First-principles data

| Compound | System | Method | Remark | Result |
|---|---|---|---|---|
| interstitial H in amorphous In-Ga-Sn-Zn oxide (In:Ga:Sn:Zn = 2:1:1:2) | mean over 3 sites with 1 In + 1 Ga around the hydroxyl's O, Fermi level at the conduction band minimum, against ½H2 | HSE06 | a learned potential made the glass; not checked against measurements | defect formation energy, q = +1 -0.72 eV |
| atomic H adsorbed on Al-terminated θ-CuAl2(001) precovered with 3.8 (Cp) per nm² | 1.83 nm² cell | RPBE//rev-vdW-DF2 | the same calculation in rev-vdW-DF2 missed its lab check on clean surfaces; the surface itself rearranges; the search may have missed a lower arrangement of the layer | formation energy with H2(g) as the reference state -0.06 eV |
| SiH3SiH2 on the (321) surface of molybdenum precovered with 5.4 iodine atoms per nm² | 1.11 nm² cell | r2SCAN+rVV10//rev-vdW-DF2 | the same calculation in rev-vdW-DF2 missed its lab check on clean surfaces; an adsorbate has partly split; an adsorbed state may be short-lived | formation energy relative to SiH4(g) and H2(g) -2.00 eV; change in adsorption energy relative to the clean surface (positive = weaker binding) 1.82 eV |
| SiH2Cl adsorbed on Ru/Si-terminated CsCl-type RuSi(110) precovered with 6.2 CO per nm² | 0.97 nm² cell | optB88-vdW//rev-vdW-DF2 | the same calculation in rev-vdW-DF2 missed its lab check on clean surfaces | formation energy relative to SiH4(g), HCl(g) and H2(g) -1.84 eV; change in adsorption energy relative to the clean surface (positive = weaker binding) 0.30 eV |
| C on Si's site near the interface of SiO2 on the polar faces of 4H-SiC (model 3) | 4.1 Å into the amorphous SiO2 from interface 1, the Si face, (0001), of 4H-SiC against SiO2, at a site bonded to 4 O, Fermi level at the VBM of 4H-SiC, against graphite and Si | HSE06 | one site in one model; not checked against measurements | formation energy (q = +1) 6.74 eV |
| W on Ga's site near the interface of amorphous Al2O3 on amorphous InGa3Zn2O8 | 0.6 Å into the amorphous InGa3Zn2O8 from interface 1, at a site bonded to 4 O, Fermi level at the VBM of amorphous InGa3Zn2O8, against bcc W and α-Ga | HISS | one site in one model; includes a wider rearrangement of the stack; a hybrid's energy for a metal is a doubtful reference; not checked against measurements | formation energy (q = +1) -2.26 eV |
| interstitial C near the interface of Al2O3 on 4H-SiC(0001) | 3.1 Å into the amorphous Al2O3 from interface 1, the Si face, (0001), of 4H-SiC against Al2O3, bonded to 1 Al + 2 O at charge +2, bonded to 4 Al at charge -4, Fermi level at the VBM of 4H-SiC, against graphite | HISS | one site in one model; not checked against measurements | formation energy (q = 0) 4.04 eV; formation energy (q = -1) 6.17 eV |
| CHCCHCCHO_ads on rhodium (100) | - | rev-vdW-DF2 | this method missed its lab check | formation energy relative to CH4(g), H2O(g) and H2(g) 4.68 eV |
| W adatom on Si-terminated tetragonal WSi2(112) at an initial O coverage of 14.5 nm⁻² | 1.24 nm² cell | optB88-vdW//rev-vdW-DF2 | the same calculation in rev-vdW-DF2 missed its lab check on clean surfaces; the surface itself rearranges; the layer rearranges into a higher form than its reference, and a lower one may exist; an adsorbed state may be short-lived; the layer has a lower arrangement that the search missed; may include a further rebuilding of the surface | formation energy relative to W(s) 1.17 eV; change in adsorption energy relative to the clean surface (positive = weaker binding) -0.27 eV |
| SiH3 adsorbed on Si-terminated PtSi(011) (axes b < a < c) precovered with 17.7 Pt per nm² | 1.58 nm² cell | r2SCAN+rVV10//rev-vdW-DF2 | the same calculation in rev-vdW-DF2 missed its lab check on clean surfaces; a bond is so stretched that an adsorbate may be little more than its pieces | formation energy relative to SiH4(g) and H2(g) -1.92 eV; change in adsorption energy relative to the clean surface (positive = weaker binding) -0.87 eV |
| S on O's site near the interface of amorphous SiO2 on monolayer MoS2 | 2.5 Å into the amorphous SiO2 from interface 2, at a site bonded to 2 Si, Fermi level at the VBM of monolayer MoS2, against orthorhombic S8 and O2 molecules | HISS | one site in one model; not checked against measurements | formation energy (q = 0) 3.33 eV |
| interstitial O near SiO2 on polar Al0.25Ga0.75N faces | 5.7 Å into the amorphous SiO2 from interface 2, the N face, (000-1), of Al0.25Ga0.75N against SiO2, bonded to 1 O + 1 Si at charge +1, bonded to 1 Ga + 1 Si at charge -2, Fermi level at the VBM of Al0.25Ga0.75N, against O2 molecules | HSE06 | one site in one model; includes a wider rearrangement of the stack; the defect moves or rebonds away from this site; not converged with the cell's size; its depth differs with its charge; not checked against measurements | formation energy (q = -2) 6.21 eV |
| Sn_In point defect close to the interface of amorphous HfO2 on amorphous In3GaZn2O8 | 0.9 Å into the amorphous In3GaZn2O8 from interface 2, at a site bonded to 6 O, Fermi level at the VBM of amorphous In3GaZn2O8, against grey Sn and tetragonal In | r2SCAN | one site in one model; not checked against measurements | formation energy (q = +1) -1.15 eV |
| Al(CH3)2/Cl-covered γ-TiAl(110) (Al-terminated, 8.8 Cl/nm²) | 1.37 nm² cell | rev-vdW-DF2 | this method missed its lab check on clean surfaces; the surface itself rearranges; the layer rearranges into a lower form than its reference; the search may have missed a lower arrangement of the layer; may include a further rebuilding of the surface; the layer is metastable | formation energy with Al(s), CH4(g) and H2(g) as reference states 0.60 eV |
| adsorbed H atom on the Si-terminated NbSi2(10-12) surface precovered with 13.7 F atoms/nm² | 1.53 nm² cell | optB88-vdW//rev-vdW-DF2 | the same calculation in rev-vdW-DF2 missed its lab check on clean surfaces; the surface itself rearranges; may include a further rebuilding of the surface | formation energy with H2(g) as the reference state -0.31 eV; change in adsorption energy relative to the clean surface (positive = weaker binding) 0.11 eV |
| N on O's site near the interface of SiO2 on Si(001) | 0.3 Å into the Si from interface 2, at a site bonded to 2 Si, Fermi level at the VBM of Si, against N2 molecules and O2 molecules | r2SCAN | one site in one model; not checked against measurements | formation energy (q = 0) 4.03 eV; formation energy (q = -1) 4.24 eV |
| a Ga vacancy near the interface of pseudomorphic Al0.25Ga0.75N on GaN(0001) | 6.2 Å into the GaN from interface 1, the Ga face, (0001), of GaN against Al0.25Ga0.75N, at a site bonded to 4 N, Fermi level at the VBM of GaN, against α-Ga | HSE06 | one site in one model; a hybrid's energy for a metal is a doubtful reference; not checked against measurements | formation energy (q = 0) 7.86 eV; formation energy (q = -1) 9.25 eV; formation energy (q = -2) 11.07 eV; formation energy (q = -3) 13.30 eV |
| oxygen vacancy near the interface between Al2O3 and In-terminated InP(001) | 4.6 Å into the amorphous Al2O3 from interface 1, the upper cation-terminated (001) face of InP against Al2O3, at a site bonded to 3 Al, Fermi level at the VBM of InP, against O2 molecules | HISS | one site in one model; not checked against measurements | formation energy (q = 0) 6.77 eV |
| interstitial H near the interface of amorphous La2O3 on amorphous SiO2 | 4.0 Å into the amorphous La2O3 from interface 1, bonded to 1 La + 1 O at charge +1, bonded to 3 La at charge -1, Fermi level at the VBM of amorphous La2O3, against H2 molecules | HSE06 | one site in one model; the H stays a proton, with its electrons on the stack's own atoms; a charge may be bound only by the small cell; not checked against measurements | formation energy (q = 0) 0.77 eV |
| La on Hf's site near the interface of amorphous HfO2 on amorphous SiO2 | 0.4 Å into the amorphous SiO2 from interface 2, at a site bonded to 7 O, Fermi level at the VBM of amorphous HfO2, against double hcp La and hcp Hf | HSE06 | one site in one model; a hybrid's energy for a metal is a doubtful reference; not checked against measurements | formation energy (q = -1) 3.08 eV |
| Cl interstitial defect in amorphous InGaZnO4 | at a site where it rests at charge -1 as a chloride ion, with Cl bonded to Zn at 2.63 Å, In at 2.69 Å, Zn at 2.81 Å, In at 2.96 Å, Fermi level at the conduction band minimum, against ½Cl2 | r2SCAN | a learned potential made the glass; not checked against measurements; one site in one model | defect formation energy, q = -1 -1.12 eV |
| HCO on the (0001) surface of ruthenium precovered with 2.0 CH2CHCHCH2 species per nm² | 1.02 nm² cell | RPBE//rev-vdW-DF2 | the same calculation in rev-vdW-DF2 missed its lab check on clean surfaces; an adsorbed state may be short-lived | formation energy relative to CH4(g), H2O(g) and H2(g) 1.83 eV |
| amorphous indium gallium zinc oxide (In:Ga:Zn = 1:2:1 in atomic ratio) with interstitial chlorine | at a site where it rests at charge -1 as a chloride ion, with Cl bonded to Zn at 2.30 Å, In at 2.82 Å, Fermi level at the conduction band minimum, against ½Cl2 | HSE06 (relaxed in HSE06) | a learned potential made the glass; not checked against measurements; one site in one model | defect formation energy, q = -1 -0.11 eV |
| interstitial H atom near the interface of Al2O3 with In0.5Ga0.5As(110) | 0.2 Å into the amorphous Al2O3 from interface 2, the lower (110) face of In0.5Ga0.5As against Al2O3, bonded to 1 As at charge +1, bonded to 1 Al + 1 Ga at charge -1, Fermi level at the VBM of In0.5Ga0.5As, against H2 molecules | HSE06 | one site in one model; includes a wider rearrangement of the stack; not checked against measurements | formation energy (q = -1) 0.79 eV |